{"formula": "As₂Ba₂Zn", "sg": "#72", "xc": "an independent-particle absorption spectrum (r2SCAN, shifted to HSE06's gap)", "photovoltaic efficiency limit for an absorber thickness of 50 nm [%]": 13.7, "calculated absorption onset offset E_onset − Eg [eV]": 0.22}